Computed values

At the collision-limit rate theory on PW6B95-D3(BJ)//ωB97X-D3(BJ) level, the gas-phase ligand exchange ScCp2Cl + SiH3N(CH3)2 → Sc(N(CH3)2)Cp2 + SiH3Cl (remark: not checked against measurements; no saddle was found, and the real rate may be far lower) shows an upper bound on log10(k∞/cm³ molecule⁻¹ s⁻¹) at 100 °C of -23.8, an upper bound on log10(k∞/cm³ molecule⁻¹ s⁻¹) at 200 °C of -21.2, an upper bound on log10(k∞/cm³ molecule⁻¹ s⁻¹) at 300 °C of -19.4 and an upper bound on log10(k∞/cm³ molecule⁻¹ s⁻¹) at 400 °C of -18.2. According to collision-limit rate theory on PBE0-D3(BJ)//ωB97X-D3(BJ), the ligand-exchange pathway from ScHCl2 + AlH3 to ScH2Cl + AlH2Cl in the gas phase (remark: not checked against measurements; no saddle was found, and the real rate may be far lower; the pair may be trapped as a complex) has an upper bound on log10(k∞/cm³ molecule⁻¹ s⁻¹) at 100 °C of -18.0, an upper bound on log10(k∞/cm³ molecule⁻¹ s⁻¹) at 200 °C of -16.0, an upper bound on log10(k∞/cm³ molecule⁻¹ s⁻¹) at 300 °C of -14.7 and an upper bound on log10(k∞/cm³ molecule⁻¹ s⁻¹) at 400 °C of -13.7. At the collision-limit rate theory on CCSD(T)//ωB97X-D3(BJ) level, the gas-phase reaction of SnCl2 with (CH3)3CNH2 giving Sn((CH3)3CNH)Cl and HCl (remark: the same calculation in ωB97M-V missed its lab check on rates; no saddle was found, and the real rate may be far lower) shows an upper bound on log10(k∞/cm³ molecule⁻¹ s⁻¹) at 100 °C of -19.7, an upper bound on log10(k∞/cm³ molecule⁻¹ s⁻¹) at 200 °C of -17.9, an upper bound on log10(k∞/cm³ molecule⁻¹ s⁻¹) at 300 °C of -16.7 and an upper bound on log10(k∞/cm³ molecule⁻¹ s⁻¹) at 400 °C of -15.8. According to collision-limit rate theory on PW6B95-D3(BJ)//ωB97X-D3(BJ), the ligand-exchange pathway from HfF4 + Ga(CH3)3 to Hf(CH3)F3 + Ga(CH3)2F in the gas phase (remark: not checked against measurements; no saddle was found, and the real rate may be far lower) has an upper bound on log10(k∞/cm³ molecule⁻¹ s⁻¹) at 100 °C of -19.4, an upper bound on log10(k∞/cm³ molecule⁻¹ s⁻¹) at 200 °C of -17.0, an upper bound on log10(k∞/cm³ molecule⁻¹ s⁻¹) at 300 °C of -15.4 and an upper bound on log10(k∞/cm³ molecule⁻¹ s⁻¹) at 400 °C of -14.3.